{"compound": "AlI on the (321) surface of molybdenum", "method": "rev-vdW-DF2", "minimum adsorbate–surface Al–Mo distance [angstrom]": 2.58, "minimum adsorbate–surface I–Mo distance [angstrom]": 2.90, "Al-I bond length of the adsorbed species [angstrom]": 2.82}